DFT results

Formula & System & Functional & Remark & Lowest principal value of the migration dipole tensor, P_saddle − ⟨P_ground⟩ with the ground state averaged over its orientations (positive when it dilates the lattice) [eV] & Intermediate principal component of the activation elastic dipole, saddle point minus orientation-averaged ground state (positive if it expands the crystal) [eV] & ΔP_max, largest principal elastic dipole of the transition state after subtracting the orientation-averaged ground-state dipole (positive for dilatation of the crystal) [eV] \\
\hline
Ag & migration of the Zn_Ag–Vac_Ag pair, path: the lowest for long-range travel & PBEsol & a rival form or path lies close; this method missed its lab check & -0.5 & 0.4 & 4.9 \\